Calculated properties

Calculations on yttrium oxytungstate (space group P42/mnm, tetragonal) with r²SCAN shifted to the HSE06 gap yield a photon energy hν at the 1 per micron onset of direct absorption of 4.55 eV, a computed E_onset − E_g of 0.44 eV, a photon energy hν at the 10 per micron onset of direct absorption of 4.87 eV, an optical absorption coefficient for vertical transitions at a wavelength of 589 nm of 0.00 per μm and a maximum theoretical PV efficiency for a 0.5-micrometer-thick absorber (direct absorption only) of 0.0 %.